Ag2 Ba1 Te2 (Pnma, #62) by HISS → calculated Eg^dir 1.856 eV
Cr1 H6 Sc2 (Fm3̄m, #225) by DFT-HSE06 → calculated band gap Eg 1.44 eV
(112̄0) C1 Y3 surface (R3̄m, #166), 3.5 Å film by optB88-vdW → density of states within about 0.2 eV of the Fermi energy 1.188 states/eV per atom
Si1 Ta1 Te1 (P4/nmm, #129), I(Te) center, 1 in 8 by MACE-MPA-0 (machine-learned potential) (remark: doubtful: it includes the strain energy of another functional's geometry) → ΔE_sub 0.37 eV
Pd2B (Pnnm), Al substituting for B, 1 in 8 by DFT-HSE06 → ΔE_sub -0.20 eV
(001) Co1 Ga2 Zr1 surface (Cmcm, #63), 9.5 Å film by DFT-HSE06 → calculated band gap Eg 0.00 eV
(100) Fe1 La1 Si2 surface (Cmcm, #63), 6.2 Å film by BEEF-vdW → density of states within about 0.2 eV of the Fermi energy 0.614 states/eV per atom, degree of spin polarisation around EF -8.97 %, max. atomic spin moment ms 2.085 μB
Au5 Co1, slab cut parallel to the (101) plane, about 11 Å thick ({331} on the underlying cubic axes), with Ni for the outermost Au by HSE12 → density of states within about 0.2 eV of the Fermi energy 0.237 states/eV per atom, degree of spin polarisation around EF -5.41 %, max. atomic spin moment ms 2.501 μB
Ag3 Ga1 Mg4 (P4/mmm, #123), Sn(Mg) center (8-fold site), 1 in 16 by DFT-r2SCAN → lattice parameter along the a axis 3.364 Å, lattice parameter c 12.94 Å, avg. dopant–NN distance (8 neighbors) 2.966 Å, relative change in volume per atom 0.805 %
Ni1 Si8 Ti4 Zr3 (Pm, #6), neutral V(Si) center (site 4 of 8), 32-atom cell by DFT (LDA) → density of states within about 0.4 eV of the Fermi energy 0.615 states/eV per atom
(112̄0) Au1 Rb1 Te1 surface (P6₃/mmc, #194), 7.0 Å film by DFT-HSE06 (remark: doubtful: it includes the strain energy of another functional's geometry) → surface energy per unit area 0.16 J/m2
(001) Cr1 N5 Nb4 surface (I4/m, #87), 6.5 Å film by DFT-r2SCAN → density of states within about 0.2 eV of the Fermi energy 0.385 states/eV per atom, degree of spin polarisation around EF 41.07 %, max. atomic spin moment ms 3.005 μB
CaMgIn (Pnma), (001) surface, 8.7 Å film by DFT-r2SCAN → WF 3.15 eV
SrIn8 (I4/mmm) by BEEF-vdW (remark: doubtful: it includes the strain energy of another functional's geometry) → enthalpy of formation -0.12 eV per atom
Mg1 O3 Zn2 (Amm2, #38), Fe(Zn) center (site 3 of 4), 1 in 8 by DSH → total spin magnetic moment of the cell 4 μB, max. atomic spin moment ms 3.723 μB
Mg1 Pb1 S3 Sn1 (P3m1, #156), Al(Sn) center (site 1 of 2), 1 in 8 by DFT-r2SCAN → lattice parameter along the a axis 3.881 Å, lattice parameter c 20.94 Å, avg. dopant–NN distance (6 neighbors) 2.528 Å, relative change in volume per atom -0.872 %